Calculated properties

compound; space group; case; functional; remark; result
Lu2O2S; P-3m1; (0001) surface; r²SCAN; -; E_surf 1.12 J m⁻²
BiY2TlO7; C222_1; -; HSE; -; calculated E_g^dir 1.94 eV
MgTiPt2; I4/mmm; (112) surface; r²SCAN; -; E_surf 1.40 J m⁻²
CdCu2SiSe4; I-42m; -; HSE; -; "calculated E_g^dir 1.52 eV; calculated energy gap including spin-orbit interaction 1.44 eV"
La2TlKSe4; R-3m; -; r2SCAN+rVV10; -; "hydrogenic acceptor binding energy 154.5 meV; a_B* of a hydrogen-like acceptor 3.5 Å; hydrogenic donor ionization energy E_D 107.0 meV; orbit radius of a donor electron in the hydrogenic model 5.1 Å; total (electronic + ionic) dielectric constant ε_0 for screening of a point charge 14.1"
VMoAl3Si; C2; -; r²SCAN; -; heat of formation -0.28 eV atom⁻¹
thiospinel CoNi2S4; -; -; r²SCAN; -; "G 45 GPa; E 115 GPa"
Mo3As4; P63/m; -; r2SCAN+rVV10; -; magnetization M 0.00 μB/atom
MgBa3Ge2O8; P-3; -; r²SCAN; -; calculated E_g 4.73 eV
zirconium digermanide; Cmcm; (021) slab; r²SCAN; on (021), nearest to Ge and Zr; "H2 dissociation barrier starting from the gas-phase molecule at the r2SCAN level 0.35 eV; r²SCAN barrier height ΔE‡ for dissociating adsorbed H2 0.46 eV; E_TS for H2 dissociation in r2SCAN 0.35 eV"
AlRbTe2; I-42d; -; HSE06+D3; -; "calculated E_g^dir 3.01 eV; calculated energy gap including spin-orbit interaction 2.87 eV; mass density 4.41 g/cm3; energy above the convex hull of competing phases 64 meV per atom"
BaSrZrTi2O8; C2; -; r²SCAN; -; atomic volume 13.0 A^3/atom
CaHfTeO6; P312; -; r2SCAN+rVV10; -; "G 54 GPa; E 140 GPa"
HfPt7; Fm-3m; -; r²SCAN; -; "G 74 GPa; E 203 GPa"
MgPb2CaO6; R3; -; r²SCAN; -; incompressibility 123 GPa
Ca6TaO8; Fm-3m; -; r²SCAN; -; "G 73 GPa; E 179 GPa"
Bi2Al5Ru12Zr9Cs2; P-4m2; -; GGA-PBEsol; -; atomic volume 19.6 A^3/atom
DyFrSe2; R-3m; -; r2SCAN+rVV10; -; "mass density 6.93 g/cm3; energy above the convex hull of competing phases -85 meV per atom"
Mn4Sr3NaO12; P-3m1; neutral V_O, O-rich chemical potentials; r²SCAN; -; formation energy -0.02 eV
Nb2Sb3S4; P2_1/m; -; r2SCAN+D3; -; heat of formation -0.80 eV atom⁻¹
IrPd5Te4; C2; (100) slab; r²SCAN; -; adsorption energy of the undissociated H2S molecule with the r²SCAN meta-GGA -0.47 eV
Mo4TaHf3C8; P2/m; -; r²SCAN; -; heat of formation -0.55 eV atom⁻¹
BiPbTe4; P-3m1; -; r2SCAN+rVV10; -; magnetization M 0.00 μB/atom
magnesium tetrafluoroborate; C2/m; -; r2SCAN+U, scaled to measurement; -; Mn²⁺ emission energy (r2SCAN+U) 2.24 eV
N8O15PdP8F48; Cm; -; HSE06+D3; -; "calculated energy gap including spin-orbit interaction 2.85 eV; mass density 2.65 g/cm3; energy above the convex hull of competing phases 21 meV per atom"
TcSb; P2_13; -; r²SCAN; -; "mass density 10.10 g/cm3; energy above the convex hull of competing phases 191 meV per atom; cohesive energy (E_coh) 4.28 eV atom⁻¹"
AgIn31P31I; R3m; -; r2SCAN+rVV10; -; "G 32 GPa; E 82 GPa"
Ni9ZnO10; P-1; -; r2SCAN+U; -; heat of formation -1.27 eV atom⁻¹
InAu2Sc; P4/mmm; (001) slab, slab: large; the study of adsorption in BEEF-vdW (on RPBE's structures); -; "BEEF-vdW ensemble spread of the H* binding energy 0.11 eV; BEEF-vdW ensemble spread of the S* binding energy 0.14 eV; BEEF-vdW ensemble uncertainty in the adsorption energy difference between H and S 0.19 eV"
3R-cuprous aluminate; -; -; GGA-PBEsol; -; calculated E_g^dir 2.53 eV
BiGa4AgRh2Ni3; P4/nmm; (001) slab, NM calculation; r²SCAN; -; workfunction 4.09 eV
Tl2ZrO3; Pnma; -; r²SCAN; -; magnetization M 0.00 μB/atom